Task: estimate the PBE+D3(BJ) result for BiSb2S3 (No. 156).
Answer: density 6.007 g/cm3, mean nearest-neighbour distance 2.772 angstrom, unit-cell parameter a 4.021 angstrom, lattice constant c 21.67 angstrom and avg. 1NN shell distance (S site) 2.919 angstrom

Q: What does DFT-PBEsol give for NiFe (No. 187) (remark: doubtful)?
A: The formation energy from the elements is 0.01 eV per atom.

Task: estimate the RPBE result for Y6ScAlN8 (C2/m) (remark: doubtful: the gap is so narrow that the bands may be inverted).
Answer: harmonic mean of the directional hole effective masses 0.391 m₀

Q: What does DFT-r2SCAN give for Pb2Ti2N3F3 (No. 47)?
A: The mean atomic volume is 13.1 Å3/atom.

Q: What does DFT-PBEsol give for zircon-type scandium orthophosphate (uniaxially strained by +1.5% along [110])?
A: The frequency of the lowest Γ-point optical mode (negative values denote imaginary frequencies) is 121.6 cm⁻¹, the mean clamped-ion dielectric constant is 3.833 and the zero-frequency electronic refractive index (directional average) is 1.958.

Task: estimate the MACE-MPA-0 (machine-learned potential) result for Cd3In2SiO8 (Cm).
Answer: formation energy from the elements -1.67 eV per atom

Q: What does DFT-PBEsol give for Ag3Cu5O4 (No. 8)?
A: The mean atomic volume is 14.1 Å3/atom.

Q: What does EAM (force field) give for FeCoPtNi (Pm)?
A: The frequency of the lowest Γ-point optical mode (negative values denote imaginary frequencies) is 51.65 cm⁻¹.

Task: estimate the vdW-DF result for NiAs-type barium monoxide (No. 194) (uniaxially strained by -0.8% along [1-100]).
Answer: mean atomic volume 21.7 Å3/atom

Q: What does DFT-r2SCAN give for CdSiAs2 (P3m1)?
A: The N(E) within ~0.2 eV of EF is 0.336 states/eV per atom and the average band velocity magnitude at EF is 3.726 10⁵ m/s.

Task: estimate the rev-vdW-DF2 result for Sr2AlBiO6 (No. 225) (under an applied pressure of 3 GPa).
Answer: computed Eg (direct) 0.646 eV

Q: What does HSEsol give for In5AlN4P2 (No. 8)?
A: The computed electronic band gap is 0.00 eV.

Task: estimate the MACE-MPA-0 (machine-learned potential) result for AlBiSc2O6 (R32).
Answer: formation energy from the elements -2.74 eV per atom

Q: What does PET-MAD-S 1.6 (machine-learned potential) give for a 2D sheet of MoSeTe (+0.5% in-plane biaxial strain)?
A: The total energy per atom referenced to zero strain is 0.607 meV atom⁻¹ and the average in-plane stress (tensile positive) is 0.557 N/m.

Q: What does DFT-r2SCAN give for Co4Al3Si (No. 146) (+1.6% biaxial strain parallel to (0001))?
A: The N(E) within ~0.2 eV of EF is 0.682 states/eV per atom, the near-EF spin polarization is -47.28 % and the largest single-site spin moment (m_max) is 0.848 μ_B.

Task: estimate the DFT-PBE result for ScAlN2 (No. 123).
Answer: frequency of the lowest Γ-point optical mode (negative values denote imaginary frequencies) 137.2 cm⁻¹

Q: What does PBE+U give for CdMnFeO4 (No. 62)?
A: The formation energy from the elements is -1.67 eV per atom.

Task: estimate the rSCAN result for zinc(II) selenide (No. 194).
Answer: computed electronic band gap 0.00 eV
Measurements on ZnSe (F-43m) find a band gap of 2.58 eV (298 K, direct).

Task: estimate the DFT-r2SCAN result for AgDyO2 (No. 141).
Answer: mean atomic volume 14.4 Å3/atom

Task: estimate the WC result for SrSn2Sb2 (No. 164).
Answer: computed electronic band gap 0.00 eV

Task: estimate the optB88-vdW result for K3NaW2O6 (No. 147) (remark: doubtful).
Answer: average electron effective mass 4.89 m₀

Q: What does DFT-PBEsol give for Cd2Al3InSe8 (No. 5)?
A: The formation energy from the elements is -0.71 eV per atom.

Q: What does DFT-HSE06 give for a sheet of WMoS4 (+0.75% uniaxial strain in its plane, at right angles to a shortest lattice vector)?
A: The EA is 4.12 eV.

Q: What does DFT-PBE give for ScGa2Al3N6 (No. 156)?
A: The harmonic mean of the directional hole effective masses is 0.724 m₀, the G_VRH is 87.78 GPa, the modulus of elasticity (Hill average) is 225.4 GPa, the stiffness matrix element C11 is 315.5 GPa and the stiffness matrix element C12 is 112.0 GPa.